Q: What does DFT-HSE06 give for Be1 C1 N2 (I4̄m2)?
A: The ΔE_f is -0.46 eV atom⁻¹.

Q: What does PET-OMat-S (machine-learned potential) give for Ba2 Li2 P1 Sb1 (P6̄m2)?
A: The Voigt–Reuss–Hill shear modulus is 23.76 GPa, the Young's modulus (Voigt–Reuss–Hill average) is 57.59 GPa, the elastic tensor component C11 is 67.91 GPa, the elastic tensor component C12 is 17.33 GPa, the elastic tensor component C13 is 20.41 GPa and the elastic tensor component C33 is 49.96 GPa.

Q: What does DFT-r2SCAN give for ScPd2In2 (P-3m1)?
A: The a is 4.587 Å, the lattice parameter c is 5.486 Å, the density is 8.097 g cm⁻³, the mean nearest-neighbour distance is 2.734 Å and the shortest nearest-neighbor distance is 2.724 Å.

Task: estimate the TASK result for Ta substituting for Mg in post-perovskite MgGeO3 (Cmcm) (1 in 6).
Answer: net magnetic moment of the simulation cell (spin only) 1 μB and largest on-site spin moment 0.342 μB

Q: What does evGW0@r²SCAN give for a two-dimensional structure of ordered ZrS₁.₇₅Se₀.₂₅ (Cm) (1 layer)?
A: The calculated band gap is 2.70 eV.

Task: estimate the r²SCAN+rVV10 result for Al2 Ni1 Ta1(110) (P4/mmm) (6.0 Å film).
Answer: surface energy γ 2.33 J/m²

Q: What does DFT-PBEsol give for Co2 P2 Y1 (P3̄m1)?
A: The near-Fermi-level density of states (DOS, window half-width ≈ 0.4 eV) is 0.661 states/eV per atom.

Task: estimate the DFT-HSE06 result for In5 P3 S3 (Pmm2).
Answer: density 4.298 g cm⁻³, mean nearest-neighbour distance 2.483 Å, a 4.101 Å, unit-cell parameter b 12.28 Å, lattice parameter c 5.855 Å and mean interatomic distance between phosphorus and its 4 nearest neighbouring atoms 2.543 Å

Task: estimate the DFT-HSE06 result for a Pb atom occupying an In lattice site (Pb_In) in In1 Ti2 (I4/mmm) (1 in 9).
Answer: substitutional energy 0.31 eV

Q: What does DFT-PBEsol give for Fe1 Sb1 Se1(010) (P2₁/c) (9.0 Å film)?
A: The surface energy γ is 1.15 J/m².

Q: What does DFT-r2SCAN give for La3B4 (Immm)?
A: The near-Fermi-level density of states (DOS, window half-width ≈ 0.4 eV) is 0.659 states/eV per atom.

Task: estimate the DFT-PBEsol result for Ca1 O8 Zn7 (P3m1).
Answer: elastic tensor component C13 103.9 GPa, elastic tensor component C33 181.3 GPa, elastic tensor component C44 32.20 GPa and polycrystalline Poisson's ratio ν (Hill average) 0.381

Q: What does DFT-HSE06 give for Au1 Ge1 Zn1 (F4̄3m)?
A: The calculated band gap is 0.00 eV.

Task: estimate the r²SCAN+rVV10+SOC result for the (11-20) surface of Hf2PbC (P63/mmc) (6.7 Å film) (remark: doubtful: it includes the strain energy of another functional's geometry).
Answer: surface energy γ 2.22 J/m²

Q: What does DFT-PBEsol give for a slab cut parallel to the (111) plane of Ir1 Rh3 (about 11 Å thick, with Sb for the outermost Ir)?
A: The calculated band gap is 0.00 eV.

Task: estimate the DFT-HSE06 result for the (100) surface of EuFeO3 (Pnma) (10.7 Å film) (remark: not the ground state; doubtful: the result may owe much to the strain of another method's geometry).
Answer: net magnetic moment μ 2.20 μB/atom

Q: What does BEEF-vdW give for a neutral Sb vacancy (V_Sb) in Ag1 Ba2 O6 Sb1 (I4/m) (50-atom cell)?
A: The calculated energy gap between occupied and unoccupied states is 0.029 eV.

Q: What does DFT-HSE06 give for a neutral Tl interstitial in RbTlC2O6 (R-3) (30-atom cell)?
A: The calculated largest spacing between adjacent energy levels near the Fermi level is 1.139 eV, the calculated energy gap between occupied and unoccupied states is 1.030 eV, the net magnetic moment of the simulation cell (spin only) is 1 μB and the largest on-site spin moment is 0.265 μB.

Q: What does DFT-HSE06 give for an Al atom occupying a Zn lattice site (Al_Zn) in ordered Mg₀.₅Zn₀.₅Se (Pmn2₁) (12.5% Al)?
A: The calculated largest spacing between adjacent energy levels near the Fermi level is 2.796 eV and the calculated energy gap between occupied and unoccupied states is 0.000 eV.

Q: What does GFN1-xTB (tight binding) give for a neutral Te antisite on the Se site (Te_Se) (site 2 of 2) in a sheet of Mo4 S5 Se2 Te1 (36-atom cell)?
A: The calculated largest spacing between adjacent energy levels near the Fermi level is 1.343 eV and the calculated energy gap between occupied and unoccupied states is 1.343 eV.

Task: estimate the r²SCAN+D3(BJ) result for a neutral Pt antisite on the Te site (Pt_Te) (site 1 of 2) in ordered PtSe₁.₆Te₀.₄ (P3m1) (45-atom cell, from the pure elements) (remark: doubtful).
Answer: energy of formation 0.93 eV

Q: What does DFT-HSE06 give for Co2 Ni6 Sc1 Ti3 (Cm)?
A: The calculated band gap is 0.00 eV.

Q: What does DFT-PBEsol give for a neutral O vacancy (V_O) (site 1 of 3) in alpha-Sr₂CuB₂O₆ (44-atom cell)?
A: The net magnetic moment of the simulation cell (spin only) is 2 μB and the largest on-site spin moment is 0.583 μB.

Q: What does DFT (LDA) give for a two-dimensional structure of At3 In1 (C2/m) (1 layer)?
A: The calculated direct band gap is 1.473 eV.

Q: What does BEEF-vdW give for a neutral H interstitial in HfCo4Zn8 (C2/m) (26-atom cell)?
A: The near-Fermi-level density of states (DOS, window half-width ≈ 0.4 eV) is 0.670 states/eV per atom, the spin polarization around the Fermi energy is -32.99 %, the net magnetic moment of the simulation cell (spin only) is 8.159 μB and the largest on-site spin moment is 1.133 μB.

Task: estimate the SevenNet-l3i5 (machine-learned potential) result for Hf3 Lu4 O12 (P1̄).
Answer: ΔE_f -3.66 eV atom⁻¹

Task: estimate the DFT-r2SCAN result for the (100) surface of In8Sn3 (C2/m) (10.2 Å film).
Answer: surface energy γ 0.34 J/m²

Task: estimate the DFT-PBEsol result for a neutral Ge-on-Ti antisite (10-fold site) in Ti4ZnGe7 (I-4m2) (48-atom cell).
Answer: near-Fermi-level density of states (DOS, window half-width ≈ 0.4 eV) 0.404 states/eV per atom

Q: What does DFT-r2SCAN give for Al1 As2 In2 P1(100) (I4̄m2) (6.2 Å film)?
A: The surface energy γ is 0.76 J/m².

Task: estimate the DFT-r2SCAN result for a Pt atom occupying a Ru lattice site (Pt_Ru) in Ba2 La1 O6 Ru1 (R3̄) (1 in 4) (remark: not the ground state).
Answer: a 6.084 Å, lattice parameter c 14.70 Å, ⟨d⟩ from the doped site to its 6 NNs 1.989 Å and change in cell volume per atom 0.122 %

Task: estimate the DFT (LDA) result for Al1 Fe3(101̄0) (P6₃/mmc) (8.8 Å film).
Answer: near-Fermi-level density of states (DOS, window half-width ≈ 0.2 eV) 0.941 states/eV per atom, spin polarization around the Fermi energy -48.02 % and largest on-site spin moment 2.692 μB

Q: What does rVV10 give for a two-dimensional structure of I3 Pu1 (Cmcm) (1 layer) (remark: doubtful)?
A: The near-Fermi-level density of states (DOS, window half-width ≈ 0.2 eV) is 1.359 states/eV per atom and the spin polarization around the Fermi energy is 100 %.